{"formula": "Cu₂WS₅", "sg": "C2/m, #12", "xc": "optB88-vdW", "density of states within about 0.4 eV of the Fermi level [states/eV per atom]": 0.459}
{"formula": "Ga₂Sn₄BiAs", "sg": "C2, #5", "xc": "r2SCAN", "density of states within about 0.4 eV of the Fermi level [states/eV per atom]": 0.094}
{"formula": "Fe₂Mo", "sg": "P6₃/mmc, #194", "case": "+1.5% biaxial strain in the (11-20) plane", "xc": "vdW-DF2", "remark": "doubtful", "density of states within about 0.4 eV of the Fermi level [states/eV per atom]": 1.141, "spin polarisation near the Fermi level [%]": 12.48, "largest spin moment on one atom [μB]": 1.274}
{"formula": "TiSn₃S₄Te₄", "sg": "C2, #5", "xc": "SCAN", "density of states within about 0.4 eV of the Fermi level [states/eV per atom]": 0.354}
{"formula": "Au₃Ag₄Cu₂Bi₃", "sg": "P3m1, #156", "case": "on the lattice of Au3Ag4Cu2Sn3", "xc": "PBEsol", "density of states within about 0.4 eV of the Fermi level [states/eV per atom]": 0.317}
{"formula": "Ti₃TaCo₄Al₄", "sg": "Pmm2, #25", "xc": "LDA", "density of states within about 0.4 eV of the Fermi level [states/eV per atom]": 1.021}
{"formula": "Ta₂NbWCo₈", "sg": "P4̄m2, #115", "xc": "r2SCAN", "density of states within about 0.4 eV of the Fermi level [states/eV per atom]": 1.430}
{"formula": "CsMnC3N3", "sg": "Fm-3m", "xc": "LDA", "density of states within about 0.4 eV of the Fermi level [states/eV per atom]": 0.245, "spin polarisation near the Fermi level [%]": -80.28, "largest spin moment on one atom [μB]": 1.382}
{"formula": "MgTaPtAu", "sg": "P4mm, #99", "xc": "r2SCAN", "density of states within about 0.4 eV of the Fermi level [states/eV per atom]": 0.544}
{"formula": "RhCoRu₂Ni₂", "sg": "Cm, #8", "case": "at 8 GPa", "xc": "PBEsol", "density of states within about 0.4 eV of the Fermi level [states/eV per atom]": 1.399, "spin polarisation near the Fermi level [%]": -6.47, "largest spin moment on one atom [μB]": 1.264}
{"formula": "TiRuAl", "sg": "Amm2", "xc": "LDA+SOC", "density of states within about 0.4 eV of the Fermi level [states/eV per atom]": 1.040}
{"formula": "Ag₃AsO₄", "sg": "P4̄3n, #218", "case": "-1% biaxial strain in the (001) plane", "xc": "WC", "density of states within about 0.4 eV of the Fermi level [states/eV per atom]": 0.305}
{"formula": "CoAu₂CuSn₂", "sg": "C2/m, #12", "xc": "PBEsol", "density of states within about 0.4 eV of the Fermi level [states/eV per atom]": 0.641, "largest spin moment on one atom [μB]": 0.907}
{"formula": "CuGaO₂", "sg": "Fdd2, #43", "xc": "r2SCAN", "remark": "doubtful: the average over energy may be far from the value at the Fermi level itself, and can even change the other way", "density of states within about 0.4 eV of the Fermi level [states/eV per atom]": 0.660}
{"formula": "Sr₂Mg₂ZnAu₃Ga₄", "sg": "Cm, #8", "xc": "LDA", "remark": "doubtful", "density of states within about 0.4 eV of the Fermi level [states/eV per atom]": 0.357}
{"formula": "CoIn2", "sg": "Fddd", "case": "+1.5% uniaxial strain along [001]", "xc": "AM05", "density of states within about 0.4 eV of the Fermi level [states/eV per atom]": 0.959}
{"formula": "Zr5S6Te4", "sg": "P3m1", "xc": "rev-vdW-DF2", "density of states within about 0.4 eV of the Fermi level [states/eV per atom]": 0.321}
{"formula": "La₂YMn₄Sn₄", "sg": "Immm, #71", "xc": "HSE06", "remark": "not the ground state", "density of states within about 0.4 eV of the Fermi level [states/eV per atom]": 0.509, "spin polarisation near the Fermi level [%]": -57.99, "largest spin moment on one atom [μB]": 4.419}
{"formula": "Ta₂NiSi₃", "sg": "Fmmm, #69", "xc": "vdW-DF2", "density of states within about 0.4 eV of the Fermi level [states/eV per atom]": 0.540}
{"formula": "La₆PAs₅", "sg": "C2/m, #12", "case": "+4.5% shear strain between [001] and [010]", "xc": "PBEsol", "density of states within about 0.4 eV of the Fermi level [states/eV per atom]": 0.182, "energy relative to the unstrained cell [meV/atom]": 7.896, "shear stress [GPa]": 1.982}
{"formula": "Ti₆Co₄Si₃Ge₃", "sg": "Amm2, #38", "xc": "PBEsol", "density of states within about 0.4 eV of the Fermi level [states/eV per atom]": 0.803}
{"formula": "CoAuCuBi₃", "sg": "P3̄m1, #164", "xc": "LDA", "density of states within about 0.4 eV of the Fermi level [states/eV per atom]": 0.680}
{"formula": "Sc5Ge3", "sg": "P63/mcm", "case": "+1.6% uniaxial strain along [1-100]", "xc": "HISS", "density of states within about 0.4 eV of the Fermi level [states/eV per atom]": 0.400, "energy relative to the unstrained cell [meV/atom]": 3.278, "uniaxial stress, positive in tension [GPa]": 3.247}
{"formula": "TaFePd₄", "sg": "Cmmm, #65", "xc": "HSE06", "density of states within about 0.4 eV of the Fermi level [states/eV per atom]": 0.424, "largest spin moment on one atom [μB]": 3.286}